First-principles data

[r²SCAN] CdSn5O6 (space group #99) (remark: doubtful: the gap is so narrow that the bands may be crossed or inverted): theoretical electronic band gap = 0.11 eV
[GGA-PBEsol] Co2NCl (space group P3m1): ΔEf = -0.02 eV/atom
[HSE] CaLuScTe2Se2 (space group #10): theoretical Eg (direct) = 1.308 eV
[GGA-PBE] Mn2Ni2N (space group #65): maximum distance from Ni to its first-shell neighbors = 1.931 Å
[GGA-PBEsol] In4N3F3 (space group #5): ΔEf = -0.92 eV/atom
[GGA-PBEsol] HfTiNb2Si4 (space group #6), (100) plane strained biaxially by +1.5%: density of states within about 0.2 eV of the Fermi energy = 0.512 states/eV per atom, strain-induced change in total energy = 6.927 meV/atom, mean in-plane stress σ∥ (positive = tensile) = 4.892 GPa
[GGA-PBE] AgCu4PdSn2 (space group #160): density of states within about 0.2 eV of the Fermi energy = 0.278 states/eV per atom
[GGA-PBE] Na2Re2AsP (space group #99), ε_biax = +3% in the (001) plane, all other strains zero: theoretical electronic band gap = 0.00 eV